Computed values

a (10-11)-oriented BaGe3 surface in #194 (11.5-Å-thick slab) was studied in DFT-PBEsol, where its average DOS within approximately ±0.2 eV of the Fermi level equals 0.248 states/eV per atom.
A 2D form of Hf2SeSTe2 was studied in DFT-PBEsol (remark: doubtful), where its E_vac − E_F equals 4.8 eV.
a (100)-oriented LaSi2TaO8 surface in #119 (10.3-Å-thick slab) was studied in PBE0@PBE, where its theoretical direct band gap equals 5.765 eV.
a (110)-oriented B2 RuSc surface (11.3-Å-thick slab) was studied in DFT-PBEsol (remark: doubtful: it includes the strain energy of another functional's geometry), where its E_surf equals 2.1 J/m^2.